Simulation summary

formula & space group & system & theory & result \\
\hline
Pt$_{2}$Cu$_{13}$ & P$\bar{1}$, #2 & - & EAM (force field) & shear modulus (Hill average) 55.91 GPa; Young's modulus (Hill average) 147.6 GPa; Poisson's ratio (Hill average) 0.320; longitudinal speed of sound in a polycrystal 4.284 km/s; transverse speed of sound in a polycrystal 2.204 km/s; elastic Debye temperature 323.7 K \\
γ-gallium selenide & - & substitutional Mg impurity at the Se site (site 1 of 2), 1/14 substitution & r2SCAN+D3(BJ) & lattice constant a 3.752 Å; lattice constant c 23.41 Å; mean distance from the doped site to its 3 nearest neighbours 2.865 Å; change in volume per atom -3.032 % \\
Ba$_{3}$Ag$_{7}$In$_{2}$ & R$\bar{3}$m, #166 & - & r2SCAN meta-GGA & lowest optical phonon at the zone centre (negative if imaginary) 38.54 cm⁻¹ \\
RuCo$_{3}$Ni$_{2}$Cu$_{2}$ & P$\bar{1}$, #2 & - & r2SCAN meta-GGA & volume 11.5 Å³/atom \\